First-principles data

| crystal | system | theory | remark | result |
|---|---|---|---|---|
| aqueous cleavage of the Si-Si bond of Si(OH)3-SiH2CH3 (a cluster model of carbon-doped silicon) by water | 3 further explicit waters, in pure water, an alternative to the lowest path found, associative path | DLPNO-CCSD(T)/CBS//B3LYP-D4 plus ωB97M-V/SMD solvation | this method missed its lab check | Gibbs energy barrier at 25 °C (largest rise from the reactants or any minimum reached first) 137.7 kJ/mol |
| H₃O⁺-assisted cleavage of the Ge–O bond by HF in water for the Ge(OGeH₃)₂(OH)-OGeH₃ cluster model of GeO₂ | 3 further explicit waters, etchant at 1 mol/L, its parts already together, associative path | LC-ωPBE-D3(BJ)/SMD//B3LYP-D4 | this method missed its lab check | Gibbs energy barrier at 25 °C (largest rise from the reactants or any minimum reached first) 38.3 kJ/mol; log10 of the Eyring rate per bond in s⁻¹ (25 °C, 1 mol/L of preassociated etchant) 6.1 |
| OH⁻ attack on a MoO₂(OH)-OMoO₂OH cluster representing MoO₃ with Mo–O bond rupture in aqueous medium | 2 further explicit waters, etchant at 1 mol/L, hydrolysis | r²SCAN-D4/SMD//B3LYP-D4 | this method missed its lab check; the metal has fewer neighbors than in many solids, so may react far more easily than its film; the metal may hold too few waters; ωB97M-V's barriers on metals are below measured ones; forms with a further bridge, which can be much lower, were left out | Gibbs energy barrier at 25 °C (largest rise from the reactants or any minimum reached first) 34.7 kJ/mol; log10 of the Eyring rate per bond in s⁻¹ (25 °C, 1 mol/L of etchant) 6.7 |
| Si-Si bond oxidation by H₂O₂ in water (silicon cluster model SiH(OH)₂-SiH₃) | 3 further explicit waters, etchant at 1 mol/L, a second alternative to the lowest path found, multistep oxidation | r²SCAN-D4/SMD//B3LYP-D4 | this method missed its lab check | Gibbs energy barrier at 25 °C (largest rise from the reactants or any minimum reached first) 57.7 kJ/mol |